With HSE06 on r2SCAN geometries, we obtain for a Ga atom (bonded to 5 O; to 4 O without the defect; 3.59 Å from the defect) at an O vacancy with one H 3.7 Å away (charge -1; as H on metal; the missing O was bonded to 2 In and 1 Ga; the metals nearest to the vacant site are In at 2.0 Å, In at 2.0 Å, In at 3.4 Å, In at 3.4 Å and In at 3.5 Å) in amorphous indium-gallium oxide (3:1 In:Ga) (remark: such values missed their lab check; a learned potential made the glass; metals trap two of the electrons, and in HSE06 such forms are almost never as stable as charge +1) a ⁷¹Ga QCC (C_Q) of -5.7 MHz. Calculations on CF₄ on clean hexagonal La₂O₃(0001) (molecular adsorption, coverage 0.83 nm⁻²) with ωB97M-V//r2SCAN+rVV10 (remark: not checked against measurements) yield an electronic adsorption energy ΔE_ads, exothermic negative of -0.27 eV. With ωB97X-D3(BJ), we obtain for gaseous Sc(NH2)(OiPr)2 (name: amidodiisopropoxoscandium) a zero-point energy of 6.025 eV. Calculations on a Ga atom (neighbours O at 1.80, 1.85 and 1.87 Å; H at 1.57 Å; nearest metal Zn at 3.00 Å; 1.57 Å from the defect) at an O vacancy holding two H (charge 0; as two H on metals; the missing O was bonded to 2 Ga and 1 Zn; nearest metals Ga at 1.7 Å, Ga at 2.0 Å, Zn at 2.4 Å, Zn at 3.0 Å and Zn at 3.3 Å) in amorphous gallium-zinc oxide (1:1 Ga:Zn) with LAK on r2SCAN geometries (remark: such values missed their lab check; a learned potential made the glass) yield a ⁷¹Ga QCC (C_Q) of -8.8 MHz and a quadrupolar asymmetry of 0.56. Calculations on an N atom (in C8H20N2Si; bonded to H, C and Si) of reacted SiH2(NHtBu)2 (split into C8H20N2Si (on O and Ru) and 2 × H (on Ru)) on Ru(0001), with a quarter layer of O in hcp hollows (2×2) (coverage 0.57 per nm²) with r2SCAN+rVV10 (remark: other products may be lower) yield a d(N–H) of 1.01 Å, a d(N–C) of 1.47 Å, a d(N–Si) of 1.71 Å and a z coordinate relative to the highest non-hydrogen atom of the slab without adsorbate of 2.5 Å. Calculations on an O atom (bonded to 3 Ga; 3.06 Å from the defect) at interstitial H (charge -1; as a hydroxyl; nearest metals Ga at 2.5 Å, In at 2.7 Å, Ga at 2.8 Å, Ga at 3.0 Å and In at 3.1 Å) in amorphous In-Ga oxide (In:Ga = 1:2) with DFT-r2SCAN (remark: such values missed their lab check; a learned potential made the glass; metals trap two of the electrons, and in HSE06 such forms are almost never as stable as charge +1) yield a C_Q (e²qQ/h) of ¹⁷O of 5.48 MHz and a quadrupolar asymmetry of 0.37. With r2SCAN+rVV10 with HSE06 band edges, we obtain for Ru at the Al position (RuAl) in AlGaSb₂ (P4̄m2) (alloy with ordered site occupancies, growth conditions best suited to forming the defect, μ_Ru − μ_Ru(elemental) = -1.3 eV, μ_Al − μ_Al(elemental) = -0.48 eV) (remark: not checked against measurements) a ΔE_f(q = +1) with the Fermi energy at the VBM of 2.60 eV, a ΔE_f(q = 0) with the Fermi energy at the VBM of 3.17 eV, a ΔE_f(q = -1) with the Fermi energy at the VBM of 4.05 eV, a ΔE_f(q = -2) with the Fermi energy at the VBM of 5.22 eV, a ΔE_f(q = -3) with the Fermi energy at the VBM of 7.05 eV and a ΔH_f (E_F = E_VBM + E_g/2) of 3.15 eV. Calculations on an In atom (with a share of the trapped electrons; neighbours O at 2.14, 2.15, 2.15 and 2.21 Å; nearest metal In at 2.73 Å; 2.3 Å from the defect) at an O vacancy holding one H (charge -1; as H on metal; the missing O was bonded to 3 In; nearest metals In at 1.7 Å, In at 2.3 Å, In at 2.5 Å, In at 3.0 Å and In at 3.0 Å) in amorphous indium-zinc oxide (2:1 In:Zn) with LAK on r2SCAN geometries (remark: such values missed their lab check, which had only other elements; a learned potential made the glass; the structure isn't a minimum in HSE06; it may ionize in a larger cell; metals trap two of the electrons, and in HSE06 such forms are almost never as stable as charge +1) yield a QCC C_Q for In-115 of -248 MHz and a quadrupolar asymmetry of 0.37. With DFT-r2SCAN, we obtain for an O atom (bonded to 1 Ga and 2 Zn; to 1 Ga and 3 Zn without the defect; 2.90 Å from the defect) at an O vacancy with one H 3.6 Å away (charge -1; as H on metal; the missing O was bonded to 2 In and 2 Zn; the metals nearest to the vacant site are In at 1.8 Å, In at 2.1 Å, Zn at 2.3 Å, Zn at 2.4 Å and In at 3.5 Å) in In-Ga-Zn oxide (amorphous, 1:1:4 metal atomic ratio) (remark: such values missed their lab check; a learned potential made the glass; it may ionize in a larger cell; metals trap two of the electrons, and in HSE06 such forms are almost never as stable as charge +1; the sign means little, as η is near 1) a C_Q (e²qQ/h) of ¹⁷O of 4.17 MHz and a quadrupolar asymmetry of 0.90. Calculations on Li adatom on free-standing single-layer 1H-MoS₂ under 6% biaxial tensile strain, with one S vacancy in the top face and one in the bottom face as close as possible (at the first-order saddle point of the penetration path) with r2SCAN+rVV10 yield a distance from the sheet's mid-plane of 0.00 Å, a q_Bader(Li) of 0.86 e, a m_Hirshfeld(Li) of 0.09 μ_B, a net magnetic moment (spin) of 1 μ_B, a minimum Li–Mo separation of 2.69 Å and an E_def(sheet) of 0.65 eV. Calculations on Ca at the Al position complexed with Ge at the Al position (CaAl–GeAl) in 2H-AlN (charge +1, spin 1/2, about C1 symmetry, nucleus: N with 3 Al at 1.90 to 1.94 Å and 1 Ca at 2.21 Å, with the most spin) with r2SCAN on HSE06 geometries yield a ¹⁴N nuclear quadrupole coupling constant of 4.68 MHz and a net spin within the atom's Voronoi cell of 0.703 electrons. Calculations on F at the O position complexed with Sc at the Hf position (FO–ScHf) in ZrHfO₄ (Pc) (polar orthorhombic phase, Hf and Zr in alternate (001) planes, charge +1, spin 1/2, on the O site with 2 Hf and 1 Zr at a mean 2.11 Å, about C1 symmetry, nucleus: O with 2 Zr at 2.03 to 2.27 Å and 1 Hf at 2.12 Å, 2.56 Å from the atom with the most spin) with DFT-HSE06 (remark: a lower, rearranged state exists) yield a ¹⁷O Fermi contact term of -14.9 MHz, a ¹⁷O anisotropic hfi parameter (A∥ − a)/2 of -16.7 MHz, a ¹⁷O nuclear quadrupole coupling e²Qq/h of 2.09 MHz, a η_EFG of 0.83, a net spin within the atom's Voronoi cell of 0.096 electrons and a PAW-sphere s spin population of the atom of 0.003 electrons.